Hf2ZrInC in P4/mmm was studied in DFT (r2SCAN), where its interband part of Im ε(ω) at a photon energy of 3 eV equals 27 and its interband part of Im ε(ω) at a photon energy of 5 eV equals 9.5. YPt2Zn2 in P21/m was studied in DFT (r2SCAN), where its interband part of Im ε(ω) at a photon energy of 3 eV equals 12 and its interband part of Im ε(ω) at a photon energy of 5 eV equals 6.5. Within r2SCAN+rVV10, YScTe2 in R-3m is found to have an interband part of Im ε(ω) at a photon energy of 0.5 eV of 16, an interband part of Im ε(ω) at a photon energy of 0.75 eV of 5.9, an interband part of Im ε(ω) at a photon energy of 1 eV of 4.8, an interband part of Im ε(ω) at a photon energy of 1.25 eV of 4.2, an interband part of Im ε(ω) at a photon energy of 1.5 eV of 3.9 and an interband part of Im ε(ω) at a photon energy of 2 eV of 2.5. Within DFT (r2SCAN), Sr2ScAu4Ga3 in P-4m2 is found to have an interband part of Im ε(ω) at a photon energy of 3 eV of 6.5 and an interband part of Im ε(ω) at a photon energy of 5 eV of 5.1. Within DFT (r2SCAN), Au4Zn3 in I4/mmm is found to have an interband part of Im ε(ω) at a photon energy of 3 eV of 5.1 and an interband part of Im ε(ω) at a photon energy of 5 eV of 4.5. CoNi3Al4 in P4/mmm was studied in DFT (r2SCAN), where its interband part of Im ε(ω) at a photon energy of 3 eV equals 12 and its interband part of Im ε(ω) at a photon energy of 5 eV equals 11. Ti2RhPdAl2 in P-6m2 was studied in DFT (r2SCAN), where its interband part of Im ε(ω) at a photon energy of 3 eV equals 10 and its interband part of Im ε(ω) at a photon energy of 5 eV equals 7.5. MgZr5Ru6 in Immm was studied in DFT (r2SCAN), where its interband part of Im ε(ω) at a photon energy of 0.5 eV equals 28, its interband part of Im ε(ω) at a photon energy of 0.75 eV equals 22, its interband part of Im ε(ω) at a photon energy of 1 eV equals 17, its interband part of Im ε(ω) at a photon energy of 1.25 eV equals 18, its interband part of Im ε(ω) at a photon energy of 1.5 eV equals 28 and its interband part of Im ε(ω) at a photon energy of 2 eV equals 20.